Computed values

Compound; Space group; System; Method; Remark; Result
C6Nb2Ta3V; C2/m; -; HSE06; -; calculated VBM–CBM gap 0.00 eV
AlB2-type B2U; -; -; HSE06; -; N(E) within ~0.4 eV of EF 0.561 states/eV per atom
HfSe2Te2Zr; P3m1; neutral vacant Zr site (site 1 of 2), 48-atom supercell; rVV10; doubtful: the cell, or its vacuum, may be too small for this result; "average displacement of first-nearest-neighbor atoms away from the defect site 0.096 Å; maximum host-atom displacement Δr_max 0.409 Å"
Mo2CoNiSi2; R3m; (11-20) surface, 3.9 Å film; HSE06; -; N(E) within ~0.2 eV of EF 0.512 states/eV per atom
MgCd2ZnO4; P3m1; neutral Cd vacancy (site 3 of 4), 48-atom cell; r2SCAN; -; "average displacement of first-nearest-neighbor atoms away from the defect site 0.423 Å; maximum host-atom displacement Δr_max 1.278 Å"
CdMg3S6Zn2; Cm; Bi dopant on a Mg site (site 1 of 3), 1/9 substitution; r2SCAN; -; energy of substitution 4.37 eV
Ba2NbO6Ti; Fm-3m; -; PBEsol+DMFT; -; "max. long-lived d moment (PM state) 0.158 μ_B; largest instantaneous d-shell magnetic moment 1.424 μ_B"
Bi2O6SrTi; R3; -; PBEsol; -; "calculated largest gap near EF 2.790 eV; calculated HOMO-LUMO gap 2.790 eV"
Fe4Ga4Y3; I-43m; -; LDA; -; total magnetic moment per atom 0.22 μ_B/atom
Sr2AlNbO6; Fm-3m; Sc substituting for Nb, 1 in 4; PBEsol; doubtful; energy of substitution 3.12 eV
D03 Ta3W; Fm-3m; (110) surface, 6.9 Å film; MGGAC; -; N(E) within ~0.2 eV of EF 1.136 states/eV per atom
Ca4SeTe3; Pm-3m; -; HSE06; -; "calculated largest gap near EF 2.462 eV; calculated HOMO-LUMO gap 2.462 eV"
Al2CaGa2; P4/nmm; (100) slab, 6.4 Å slab; r2SCAN+rVV10; doubtful: it includes the strain energy of another functional's geometry; E_surf 1.01 J/m2
BrCsO3; R3m; Se dopant on a Br site, 1/9 substitution; AM05; -; "net magnetic moment of the simulation cell (spin only) 1 μ_B; largest local magnetic moment (spin contribution) 0.186 μ_B"
MoSi2-type AlAu2; I4/mmm; -; r2SCAN+SOC; -; "N(E) within ~0.2 eV of EF 0.229 states/eV per atom; average vF 11.77 10⁵ m/s"
MgCd7SSe7; P3m1; Al substituting for Cd (site 6 of 7), 1 in 21; r2SCAN; -; energy of substitution 0.48 eV